Calculated properties

Compound  Space group  System  Functional  Remark  Result
L10 NiCu  P4/mmm  -  PBE  doubtful  N(E) within ~0.2 eV of EF 1.215 states/eV per atom
beta-Sn  I41/amd  (001) surface, 11.1 Å film  PBEsol  doubtful  N(E) within ~0.2 eV of EF 0.448 states/eV per atom
LiFeP  No. 129  (100) facet, 5.5 Å slab  LDA  doubtful  N(E) within ~0.2 eV of EF 0.956 states/eV per atom
HfZrNbN₃  No. 156  (112̄0) facet, 9.5 Å slab  LDA  -  N(E) within ~0.2 eV of EF 0.413 states/eV per atom
Fe  Fm-3m  (110) surface, 3.6 Å film  PW91  doubtful  N(E) within ~0.2 eV of EF 2.414 states/eV per atom
PdNb₂S₆  No. 12  ultrathin sheet, 2 monolayers  r2SCAN  -  N(E) within ~0.2 eV of EF 0.155 states/eV per atom
orthorhombic MnCoSi  -  (010) facet, 5.4 Å slab  PBEsol  -  N(E) within ~0.2 eV of EF 0.750 states/eV per atom; spin polarisation in the vicinity of the Fermi level -36.82 %; largest on-site spin moment 3.151 Bohr magnetons
Cu₂TlSe₂  No. 139  (100) facet, 5.7 Å slab  PBEsol  -  N(E) within ~0.2 eV of EF 0.523 states/eV per atom
NiCuSb2  P-3m1  (10-10) surface, 10.5 Å film  PBEsol  -  N(E) within ~0.2 eV of EF 0.476 states/eV per atom
C40 TaSi₂  -  (0001) facet, 6.6 Å slab  LDA  -  N(E) within ~0.2 eV of EF 0.857 states/eV per atom
TiMoP₂  No. 44  (010) facet, 9.8 Å slab  LDA  doubtful: the average over energy may be far from the value at the Fermi level itself, and can even change the other way  N(E) within ~0.2 eV of EF 0.527 states/eV per atom
NbWSe₄  No. 12  ultrathin sheet, 1 layer thick  r2SCAN+rVV10  -  N(E) within ~0.2 eV of EF 0.526 states/eV per atom
α-Pt₂Si  -  (100) facet, 11.9 Å slab  PBEsol  -  N(E) within ~0.2 eV of EF 0.390 states/eV per atom
Cu2ZnPbS4  I-4  -  PBE  -  N(E) within ~0.2 eV of EF 0.358 states/eV per atom
Ti₂CN  No. 164  (101̄0) facet, 7.8 Å slab  PBE  -  N(E) within ~0.2 eV of EF 0.662 states/eV per atom
CoNi2Al3  P4/mmm  (110) surface, 4.0 Å film  PBEsol  -  N(E) within ~0.2 eV of EF 0.872 states/eV per atom
MnP-type IrSi  -  (100) facet, 8.3 Å slab  rev-vdW-DF2  -  N(E) within ~0.2 eV of EF 0.627 states/eV per atom
LiIn  Pm-3m  (110) surface, 4.7 Å film  r2SCAN  -  N(E) within ~0.2 eV of EF 0.305 states/eV per atom
YAg2  I4/mmm  (100) surface, 5.4 Å film  PBE  -  N(E) within ~0.2 eV of EF 0.815 states/eV per atom
HfN  No. 194  -  vdW-DF2  -  N(E) within ~0.2 eV of EF 0.267 states/eV per atom
W2MoSi6  C2/m  -  PBE  doubtful  N(E) within ~0.2 eV of EF 0.088 states/eV per atom
ordered TaAs₀.₅P₀.₅  No. 44  (010) facet, 8.5 Å slab  PBEsol  -  N(E) within ~0.2 eV of EF 0.665 states/eV per atom
Nb₂RuPt  No. 123  (110) facet, 8.1 Å slab  PBEsol  -  N(E) within ~0.2 eV of EF 0.994 states/eV per atom
PtNiSi₂  -  (010) slab, around 12 Å in thickness, indices relative to the ordered structure's axes, outermost Pt exchanged for Ir  PBEsol  -  N(E) within ~0.2 eV of EF 0.372 states/eV per atom
ordered Sn₀.₅Ge₀.₂₅Si₀.₂₅  No. 160  -  PW91  -  N(E) within ~0.2 eV of EF 0.185 states/eV per atom; mean magnitude of the group velocity on the Fermi surface 4.870 10⁵ m/s
ordered Hf₀.₅Ti₀.₅SSe  No. 10  -  WC  -  N(E) within ~0.2 eV of EF 0.120 states/eV per atom
CoZnAsBr  No. 160  (112̄0) facet, 7.0 Å slab  LDA  doubtful  N(E) within ~0.2 eV of EF 0.578 states/eV per atom
GeSi₄C  No. 44  (010) facet, 5.5 Å slab  PBEsol  -  N(E) within ~0.2 eV of EF 0.324 states/eV per atom
TiIrO₄  -  (100) slab, ~10 Å thick ({110} of the parent tetragonal lattice), outermost O replaced by S  PBEsol  -  N(E) within ~0.2 eV of EF 0.614 states/eV per atom
ordered PdGe₀.₅Si₀.₅  No. 11  -  PBEsol  -  N(E) within ~0.2 eV of EF 0.251 states/eV per atom
CaCo₂P₂  No. 139  (100) facet, 3.8 Å slab  LDA  -  N(E) within ~0.2 eV of EF 0.892 states/eV per atom; largest on-site spin moment 0.000 Bohr magnetons
Cu₃Pt  No. 221  -  PBEsol  -  N(E) within ~0.2 eV of EF 0.448 states/eV per atom; mean magnitude of the group velocity on the Fermi surface 5.893 10⁵ m/s